Simulation summary

compound	space group	system	functional	remark	result
β-gallium(III) oxide	C2/m	bromine substituting for oxygen, charge +2, spin 1/2, on the O site with 3 Ga at a mean 1.91 Å, about C1 symmetry, nucleus: Ga with 6 O at 1.90 to 2.08 Å, 2.08 Å from the atom with the most spin	PBEsol on HSE06 geometries	this charge is never the stable one	quadrupole coupling eQVzz/h of ⁶⁹Ga 10.8 MHz; net spin on the atom (in its Voronoi cell) -0.004 electrons
alpha-cristobalite SiO2 (101) surface carrying 4.9 × 10¹⁴ single silanols/cm²	-	band of the bend of OH bonded to Hf (one mode per cell) at the reacting site after the step Hf-O-H* + SiH(NMe2)3 → Hf-O-SiH(NMe2)2* + HNMe2 (earlier: HfCl4 binds at O-H and loses Cl as HCl, then H2O replaces the grafted group's Cl with OH, releasing HCl (three times)), 1.6 nm² cell	PBEsol	not checked against measurements; the product may have lower forms; less sure, as it couples to atoms that were held	infrared intensity (per cell, field normal to the surface) 5.9 km/mol
B3 (zinc blende) Zn0.67Mg0.33O with 8.33% of the anion sites substituted by Se	-	stress-free, one quasi-random Zn32Mg16O44Se4 cell	PBEsol	not checked against measurements	energy relative to the wurtzite phase 23.0 meV per formula unit
non-crystalline In2O3	-	O atom (neighbours In at 2.00 Å (which has 5 O), In at 2.08 Å (6 O), In at 2.11 Å (5 O)), defect-free, quenched sample 7	r2SCAN	not checked against measurements; a learned potential made the glass	initial-state O 1s binding-energy shift (relative to its element's mean in the defect-free film) -0.72 eV
the reactant complex of the gas-phase ligand exchange SiH3OCH3 + BH3 → SiH4 + BH2OCH3	-	singlet	r²SCAN-D4//ωB97X-D3(BJ)	not checked against measurements	enthalpy at 298 K relative to the separated reactants -73.8 kJ/mol
α-Al2O3(0001), hydroxylated, 15.3 bridging OH groups/nm²	-	reaction O-H* + Mn(EtCp)2 → O-Mn(EtCp)* + EtCpH (first ligand exchange), 1.37 nm² cell	HSE06-D3(BJ)//r²SCAN+rVV10	not checked against measurements; the gas's spin state is unsure	adsorption energy before reaction (negative if bound) -1.92 eV; reaction energy (from the separated reactants to the separated products) -1.08 eV; reaction energy (from the separated reactants to the separated products, at the best site found) -1.18 eV; reaction energy (from the separated reactants to the adsorbed products, before desorption) -1.97 eV
aminated monoclinic HfO2(001), with 3.8 bridging NH2 and 3.8 bridging OH per nm²	-	band of the O-H stretch of hydrogen-bonded OH bonded to two Hf (the lower in wavenumber of 2 such; one mode per cell) at the reacting site after the step N-H* + MoO2Cl2 → N-MoO2Cl* + HCl, 1.1 nm² cell	rev-vdW-DF2	not checked against measurements; the product may have lower forms	infrared intensity (per cell, field normal to the surface) 1.2 km/mol
surface reaction CHC(O)CHCO* + O* ⟶ CC(O)CHCO* + OH* on the Rh(100) slab	-	-	r²SCAN+rVV10//rev-vdW-DF2	the same calculation in rev-vdW-DF2 missed its lab check	activation barrier from the separately adsorbed reactants 1.06 eV
(Mg, Ti)-codoped w-AlN with Mg on 16.7% and Ti on 16.7% of cation sites	-	(0001) film at +2% biaxial strain, one quasi-random Al32Mg8Ti8N48 cell, uniform polarization reversal through the layered hexagonal structure	HSE06 on r²SCAN+rVV10 geometries	-	computed band gap (at the transition state) 1.5 eV
TiSi2(001) (Strukturbericht C54, clean surface)	-	C atom (bonded to 3 H and N; one of 8 alike) of intact adsorbed Ta(NMe2)5, coverage 0.64 per nm²	RPBE ΔSCF on r²SCAN+rVV10 geometries	its lab check passed, but had no case like this; the thin slab distorts; the surface is metastable, as it has a lower form; at best metastable, as a reacted form is lower; the hole is probably overscreened in this small cell	core-level C 1s binding energy (from the Fermi level, calibrated to one measured line) 285.77 eV
(0001)-oriented AlN with OH (θ = 0.75) and H2O (θ = 0.25) preadsorbed on separate top Al atoms, plus HF adsorbed at an areal density of 1.0 × 10¹⁴ cm⁻²	-	1.00 nm² cell	HSE06//r²SCAN+rVV10	a rebuilt layer, which a real surface needn't reach; the polar slab has an unscreened field; the starting surface has a lower form	highest occupied level of the slab's upper half (relative to vacuum) -8.03 eV; lowest unoccupied level of the slab's upper half (relative to vacuum) -2.23 eV
O/Cl:Ge(100)-(2×1) (one Cl on every dimer atom, 0.8 O nm⁻²)	-	reaction O(g) → O(surface), 1.28 nm² cell	r²SCAN+rVV10	this method missed its lab check on metals; a rebuilt layer, which a real surface needn't reach	mean reaction energy (from zero up to this coverage) -5.46 eV
hexagonal lanthana	P-3m1	nitrogen substituting for oxygen, charge +4, at a 4-fold site of O, C1 but nearly Cs symmetry, local vibrational mode: the highest of 3	HSE06 at r²SCAN's lattice	its lab check passed, but had no case like this	harmonic wavenumber 1151 cm-1
gaseous SeCl(NEt2)	-	name: chloro(diethylamido)selenium	B2GP-PLYP-D3(BJ)//ωB97X-D3(BJ)	not checked against measurements; the ion is at best metastable	adiabatic ionization energy 7.92 eV
zinc-blende indium(III) phosphide	F-43m	phosphorus–cadmium complex (P(In)–Cd(In)), in its lowest form at each charge	r2SCAN	-	lowest principal value of the elastic dipole (positive if it expands the crystal) (charge +1, Fermi level at the valence band top) -7.1 eV; middle principal value of the elastic dipole (positive if it expands the crystal) (charge +1, Fermi level at the valence band top) -6.7 eV; highest principal value of the elastic dipole (positive if it expands the crystal) (charge +1, Fermi level at the valence band top) -6.3 eV
bare (111)-oriented platinum surface	-	ordered monolayer of the amine C8H19N (R-NH2 → RNH2*, R = octyl), 4.28 molecules per nm², 2 per cell	rev-vdW-DF2	-	number of gauche bonds in the tails 0 per cell; mean number of bonds to the surface 1 per molecule; mean bond length from the molecule's N to the surface's Pt 2.16 Å
Si(100)-(2×1), with one NH2 and one H on each dimer, and every NH2 on the same side of the row	-	band of the bend of SiH bonded to three Si (2 modes per cell) at the reacting site before the step N-H* + Hf(NEtMe)4 → N-Hf(NEtMe)3* + HNEtMe, 1.2 nm² cell	PBEsol	not checked against measurements; rough, from few k-points	infrared intensity (per cell, summed over both in-plane directions) 590 km/mol
ordered Hf0.5Zr0.5O2	Pc	hydrogen–yttrium complex (H(i)–Y(Hf)), an ordered alloy, in its lowest form at each charge	r2SCAN	not checked against measurements	relaxation volume (charge 0) 8.1 Å³; slope of the formation energy with tensile biaxial strain in the (001) plane (charge 0) -138 meV/%; slope of the formation energy with tensile strain under uniaxial stress along [100] (charge 0) -41 meV/%
(Ca, Ge)-codoped w-GaN with Ca on 4.17% and Ge on 4.17% of cation sites	-	stress-free, one quasi-random Ga44Ca2Ge2N48 cell	PBEsol	not checked against measurements	static permittivity perpendicular to c (at fixed strain) 10.34; static permittivity along c (at fixed strain) 11.41
conversion of adsorbed NH3 and adsorbed bromine into adsorbed NH2 and adsorbed HBr on Hf/N-terminated HfN(100)	-	-	rev-vdW-DF2	this method missed its lab check; freeing the products takes more than this barrier; only an estimate, as no saddle converged; a reactant or product has no intact minimum	activation barrier from the separately adsorbed reactants 2.11 eV
amorphous HfO2 on amorphous In3GaZn2O8	-	O atom (bonded to 2 Hf at 2.00 to 2.06 Å and 1 Zn at 2.01 Å; 1.0 Å from the defect's centre; 0.9 Å into the amorphous HfO2 from the interface) at an O vacancy (charge +2; 0.1 Å into the amorphous HfO2 from the interface) in a stack	HSE06 ΔSCF	atoms' shifts narrowly missed their lab check; one small model of the interface; includes a wider rearrangement of the stack; atoms move off their sites	core-level O 1s binding-energy shift (relative to the same atom without the defect) 0.88 eV
breaking of the Si–H bond in SiF3-H by aqueous NH2O⁻	-	3 further explicit waters, etchant at 1 mol/L, associative path	ωB97M-V/SMD//B3LYP-D4	this method missed its lab check	gas-phase electronic part of the Gibbs energy barrier at 25 °C 83.3 kJ/mol; continuum solvation part of the Gibbs energy barrier at 25 °C -27.5 kJ/mol; zero-point part of the Gibbs energy barrier at 25 °C -11.6 kJ/mol; thermal enthalpy part of the Gibbs energy barrier at 25 °C -3.5 kJ/mol; entropic (-TΔS) part of the Gibbs energy barrier at 25 °C 9.1 kJ/mol
the reaction Si2Cl6* → SiCl2SiCl3* + Cl* on Si-terminated PtSi(011) (axes b < a < c) precovered with 3.8 PF3 per nm²	-	1.58 nm² cell	harmonic transition-state theory on RPBE//rev-vdW-DF2	the layer has a lower arrangement that the search missed; the surface itself rearranges; DFT didn't follow the whole path; may be too fast, as any rise to the separated fragments isn't counted; the reactant is unbound in this method, so this means little	log10 of the forward rate constant in s⁻¹ (200 °C) -18.0; log10 of the forward rate constant in s⁻¹ (300 °C) -12.9; log10 of the forward rate constant in s⁻¹ (400 °C) -9.3
La-doped polar orthorhombic ZrO2 (Pca2₁) with La on 6.25% of cation sites and charge-compensating vacancies on 1.56% of O sites	-	(001) film at -1% biaxial strain, one quasi-random Zr30La2O63 cell, uniform polarization reversal through the tetragonal structure	r²SCAN+rVV10	not checked against measurements; the reversed state isn't stable	barrier to reach the tetragonal phase 28.9 meV per formula unit
glassy HfAl2O5	-	one H2 molecule, at one cell's lowest site, centred 2.39 Å from the nearest atom of the undisturbed glass, closest contact H to O 2.16 Å	r²SCAN on r²SCAN+rVV10 geometries	not checked against measurements; a learned potential made the glass; for the intact gas, which may also react with the glass	solution energy (from the free gas, negative if bound) 0.25 eV
tetragonal P42/nmc Hf0.5Zr0.5O2 with N occupying 3.12% of anion sites and compensating V_O on 1.56% of O sites	-	clamped to the polar phase's (001) plane at -2% biaxial strain, in its own lowest orientation, one quasi-random Hf16Zr16O61N2 cell	r2SCAN	the same calculation in r2SCAN+rVV10 missed its lab check; the tetragonal cell is distorted, and is tetragonal only on average	mean static permittivity (at fixed strain) 34.8; static permittivity normal to the film (at fixed strain, with its fourfold axis in the film's plane) 49.1; lowest principal static permittivity (at fixed strain) 19.9; middle principal static permittivity (at fixed strain) 35.1; highest principal static permittivity (at fixed strain) 49.3
clean GaN(10-10) slab	-	F atom (bonded to Ga of the surface; F-surface Ga 1.78 Å) of reacted NF3 (split into N2 (with N from the slab, on Ga) and 3 × F (on Ga)), coverage 1.01 per nm²	r²SCAN ΔSCF on r²SCAN+rVV10 geometries	its lab check passed, but had no case like this; other products may be lower	core-level F 1s binding energy (from the vacuum level of the adsorbate-free surface, calibrated to one measured line) 688.23 eV
clean TiN(100) slab	-	surface Ti atom (bonded to 5 N, and to N of the adsorbate; 0.2 Å above the adsorbate-free surface's top heavy atom) beside the adsorbed product of the step NH3 → NH2* + H* (NH3 dissociates at a bond to H), coverage 0.86 per nm²	RPBE ΔSCF on r²SCAN+rVV10 geometries	its lab check passed, but had no case like this; the program warned about the relaxation's electronic state; the product may have lower forms	core-level Ti 2p3/2 binding-energy shift (relative to the substrate's own line) 0.57 eV
buckled-dimer Si0.5Ge0.5(100)p(2×2) surface without adsorbates	-	F atom (bonded to Si of the surface; F-surface Si 1.62 Å) of reacted XeF2 (split into Xe (with no bond to the surface) and 2 × F (on Si)), coverage 0.82 per nm²	r²SCAN on r²SCAN+rVV10 geometries	one random arrangement of the alloy; other products may be lower	Bader charge of F (ground state) -0.86 e; Bader charge of F (with the core hole, counting its charge) -0.06 e; adsorbate's gain of Bader electrons with the core hole (which overstates the charge transfer) 0.17
Cr/Pd(111) (single adatom, B step, triangular microfacet)	-	-	transition-state theory on r²SCAN+rVV10 with PBEsol's prefactor	this method missed its lab check on barriers; the adatom is metastable, as it's lower once it enters or rearranges the surface; the slab's magnetism may be an artefact; the prefactor is assumed, and may be tenfold off	rate per path of descending the step by exchange (25 °C) 5.1e+08 s⁻¹; rate per path of descending the step by exchange (100 °C) 2.8e+09 s⁻¹; rate per path of descending the step by exchange (250 °C) 1.9e+10 s⁻¹; rate per path of descending the step by exchange (400 °C) 5.4e+10 s⁻¹
hydroxylated m-ZrO2(-111) slab with 4.5 bridge-bonded OH per nm² of surface	-	Si atom (bonded to 2 H and N, and to 2 O of the surface) of intact adsorbed SiH3(NiPr2), coverage 0.75 per nm²	HSE06 ΔSCF on r²SCAN+rVV10 geometries	its lab check passed, but had no case like this; a bond of the surface opens	core-level Si 2p3/2 binding energy (from the vacuum level of the adsorbate-free surface, calibrated to one measured line) 105.56 eV
Sr-doped polar orthorhombic (Pca2_1) ZrO2 with Sr on 3.12% of cation sites, compensating vacancies on 1.56% and uncompensated vacancies on 3.12% of the O sites	-	stress-free, one quasi-random Zr31SrO61 cell, uniform polarization reversal through the tetragonal structure	r2SCAN	not checked against measurements	switching barrier 38.6 meV per formula unit; energy of the reversed state relative to the start, with the dopants left in place 32.0 meV per formula unit; spontaneous polarization (half the charge switched along c) 43.8 μC/cm²